Crystal; Space group; Theory; Result
Si7C3Ge4; Imm2; DFT-LDA; cell volume per atom 15.3 Å³ per atom
InGa3N4; P3m1; DFT (PBE); CBM effective mass 0.10 m_e
NbRuSb half-Heusler; -; LDA+SOC; cell volume per atom 18.8 Å³ per atom
Ni4GeSi3; R3; DFT (PBEsol); cell volume per atom 11.5 Å³ per atom